Computed values

ωB97M-V//ωB97X-D3(BJ) gives the gas-phase dissociative ionization e⁻ + GeEtCl → GeEt⁺ + Cl + 2 e⁻ (remark: not checked against measurements) a minimum energy thermochemically required for the reaction at 0 K of 10.92 eV.
r2SCAN gives wz-AlN:Mg,V with 4.17% Mg and 2.08% V as percentages of all cation sites (σ = 0, Al45Mg2VN48 SQS (one configuration), homogeneous P reversal, wurtzite → h-BN-like → inverted wurtzite) (remark: not checked against measurements) a switching barrier Eb of 203.4 meV per formula unit, a reaction energy of polarization switching, E_final − E_initial, without dopant rearrangement of 0.8 meV per formula unit and a c-axis spontaneous polarization, half the polarization change on switching of 133.3 μC/cm².
transition-state theory on r²SCAN+rVV10 gives one He atom on free-standing graphene with a six-atom hole (one ring) whose 6 rim atoms each carry one H (remark: not checked against measurements; rough, by a factor of ten or more; no tunnelling) a log10(k/s⁻¹) for crossing the permeation barrier, per pore, from the gas at 1 bar and 25 °C of -0.5, a common logarithm of the kinetic prefactor in s⁻¹ for transmission through one opening from gas at 1 bar and 25 °C of 6.5, a log10(k/s⁻¹) for crossing the permeation barrier, per pore, from the gas at 1 bar and 400 °C of 3.7 and a common logarithm of the kinetic prefactor in s⁻¹ for transmission through one opening from gas at 1 bar and 400 °C of 6.8.
HSE06 on r²SCAN geometries gives an In atom (bonded to 5 O and 1 H; to 6 O without the defect; 2.08 Å from the defect) at an O vacancy holding two H (charge 0; as two H on metals; the missing O was bonded to 3 In and 1 Zn; nearest metals In at 2.1 Å, Zn at 2.1 Å, In at 2.2 Å, In at 2.6 Å and Zn at 2.9 Å) in a-InZnO (In:Zn = 1:3) (remark: such values missed their lab check, which had only other elements; a learned potential made the glass) a ¹¹⁵In NMR quadrupolar coupling parameter C_Q of 218 MHz.
RPBE on rescaled r²SCAN geometries gives H trapped at a vacancy of C in ZrC (Fm-3m) (H next to 6 Zr, including the vacancy's formation, H taken from H2 gas, removed C referred to the pure element) (remark: not checked against measurements) a solution energy E_sol excluding zero-point energy of 0.06 eV and a solution energy including r2SCAN zero-point energy of 0.06 eV.
HSE06 predicts that In on Sn's site next to interstitial H in rutile SnO2 (P42/mnm) (in its lowest form at each charge) (remark: not checked against measurements) has an ε(+1/0) − Ev of 0.25 eV, a pressure coefficient of ε(+1/0) − EV of -7 meV/GPa and a d(EC − ET)/dp, +1/0 level of 62 meV/GPa.
r2SCAN gives an O atom (bonded to 3 In; 3.71 Å from the defect) at an O vacancy (charge 0; the missing O was bonded to 1 In, 1 Ga and 1 Zn; nearest metals Ga at 1.6 Å, Zn at 1.7 Å, In at 2.3 Å, In at 3.0 Å and Zn at 3.1 Å) in amorphous In-Ga-Zn-O (In:Ga:Zn = 4:2:3) (remark: such values missed their lab check; a learned potential made the glass) a ¹⁷O quadrupolar coupling constant C_Q of 4.15 MHz and an EFG asymmetry parameter η of 0.36.
HSE06 predicts that the S(O) defect in IGZO (P2/m) (cation-ordered model, O sublattice site surrounded by 1 Ga + 3 In at 2.15 Å on average, spin moment 1 μB at charge +5 and 0 μB at charge +4, higher-energy local minimum at charge +4) (remark: it has rearranged away from the named sites; one charge is never the lowest (negative U); an unsure charge correction; such values missed their lab check) has a reorganisation energy λ for q = +5, starting at the q = +4 equilibrium geometry of 1.11 eV, a Huang–Rhys S of the final charge state +5 after a vertical transition at the geometry of charge state +4 of 31, an effective mode energy in charge state +5, one-dimensional +5/+4 configuration coordinate of 31 meV, a reorganisation energy λ for q = +4, starting at the q = +5 equilibrium geometry of 1.64 eV, a Huang–Rhys S of the final charge state +4 after a vertical transition at the geometry of charge state +5 of 40 and an effective mode energy in charge state +4, one-dimensional +5/+4 configuration coordinate of 38 meV.
PBEsol gives a free-standing 1.2 nm thick (110) film of CoAl (Pm-3m) (6 atomic layers, with 8.9 Cl atoms/nm² adsorbed in an ordered layer on the top face, 300 K, current along [001]) (remark: not checked against measurements; the adsorbed atoms are so close that they probably repel and overlap) a ballistic conductance per unit width for a Fermi level shift of -0.2 eV of 14.0 G₀/nm, a ballistic conductance per unit width for a Fermi level shift of -0.1 eV of 11.4 G₀/nm, a ballistic conductance per unit width for a Fermi level shift of +0.1 eV of 8.11 G₀/nm and a ballistic conductance per unit width for a Fermi level shift of +0.2 eV of 7.78 G₀/nm.
transition-state theory on ωB97M-V//r²SCAN+rVV10 predicts that the reaction AsH3(g) + H* → AsH2* + H2(g) (exchange with a surface group; the two bonds swap partners) at a surface Si atom at a step's edge on H-terminated Si(001)-(2×1) with nonrebonded SB steps (4.73 nm² surface cell) (remark: not checked against measurements) has a log10 r (r in s⁻¹ per free site), from the gas phase at 1 Torr and 400 °C of -13.4, a log10 r (r in s⁻¹ per free site), from the gas phase at 1 Torr and 600 °C of -9.6, a log10 r (r in s⁻¹ per free site), from the gas phase at 1 Torr and 800 °C of -7.2, a log10 r (r in s⁻¹ per free site), from the gas phase at 1 Torr and 1000 °C of -5.5, a log10(k/s⁻¹) from the adsorbed state at 400 °C of -5.9 and a log10(k/s⁻¹) from the adsorbed state at 600 °C of -1.8.
PBE0-D3(BJ)//ωB97X-D3(BJ) gives the gas-phase reaction MoO2Br2 + SiF(OH)(OSiH3)2 → MoO2(OSiF(OSiH3)2)Br + HBr (second reactant: a molecular model of a silanol beside a fluoride; surface modeled: silica) (remark: not checked against measurements) a molar reaction enthalpy ΔrH at T = 298 K of 10.5 kJ mol⁻¹.
r2SCAN gives an O atom (bonded to 1 In, 1 Ga and 2 Zn; 2.86 Å from the defect) at an O vacancy (charge 0; the missing O was bonded to 1 In, 1 Ga and 2 Zn; nearest metals Ga at 1.8 Å, Zn at 1.9 Å, Zn at 2.4 Å, In at 2.5 Å and In at 3.4 Å) in amorphous In-Ga-Zn-O (In:Ga:Zn = 3:1:2) (remark: such values missed their lab check; a learned potential made the glass) a ¹⁷O quadrupolar coupling constant C_Q of -2.90 MHz and an EFG asymmetry parameter η of 0.71.
LAK on r²SCAN geometries gives an In atom (neighbours O at 2.09, 2.20, 2.24, 2.27 and 2.31 Å; nearest metal Zn at 2.96 Å; 1.83 Å from the defect) at an O vacancy holding one H (charge 0; as H on metal; the missing O was bonded to 2 In, 1 Ga and 1 Zn; nearest metals In at 1.7 Å, In at 1.8 Å, Ga at 2.5 Å, Zn at 2.6 Å and Zn at 3.2 Å) in amorphous In-Ga-Zn-O (In:Ga:Zn = 2:1:3) (remark: not checked against measurements; a learned potential made the glass; the isotropic part lacks core polarization; this form is never the stable one in HSE06) an a_iso(¹¹⁵In) of 1386 MHz, a principal hyperfine parameter Aii of ¹¹⁵In (smallest in magnitude) of 1317 MHz, a ¹¹⁵In hyperfine interaction along the principal axis of second-strongest coupling of 1321 MHz and a ¹¹⁵In A-tensor principal value (largest by absolute value) of 1519 MHz.
LAK on r²SCAN geometries predicts that a Ga atom (bonded to 4 O; 3.97 Å from the defect) at interstitial H (charge -1; as a hydroxyl; nearest metals Ga at 2.6 Å, Ga at 2.6 Å, Ga at 2.8 Å, Ga at 2.9 Å and Ga at 3.1 Å) in amorphous Ga2O3 (remark: such values missed their lab check; a learned potential made the glass; metals trap two of the electrons, and in HSE06 such forms are almost never as stable as charge +1; includes a lasting rearrangement of the glass) has a C_Q(⁷¹Ga) of 27.0 MHz.
r²SCAN+rVV10//rev-vdW-DF2 predicts that CH3CC adsorbed on Ru(0001) precovered with 9.8 O per nm² (1.02 nm² cell) (remark: the same calculation in rev-vdW-DF2 missed its lab check on clean surfaces) has a formation energy ΔEf with respect to gaseous CH4 and H2 of 3.53 eV and a shift in adsorption energy vs. the clean surface (positive if weaker) of 1.07 eV.
ωB97M-V//ωB97X-D3(BJ) predicts that the electron-induced loss of a singly charged chlorine cation from gas-phase GeFCl3 leaving neutral GeFCl2 and 2 free electrons (remark: not checked against measurements) has a minimum energy thermochemically required for the reaction at 0 K of 16.83 eV.